Simulation summary

* SiO2 in I41/amd, started as anatase: MACE-MPA-0+D3(BJ) (machine-learned potential) energy relative to the I41/amd structure 125.1 meV/atom
* tetragonal CoCuIn in #107, at 8 GPa: HSE06 density of states within about 0.2 eV of the Fermi level 0.258 states/eV per atom, mean Fermi velocity 8.026 10⁵ m/s
* BaCu2Bi4 in Cmmm, -0.8% biaxial strain in the (010) plane: r²SCAN+D3(BJ) theoretical band gap 0.00 eV
* tetragonal MgAg2ZrSe4 in #82: PBEsol theoretical smallest direct gap 1.902 eV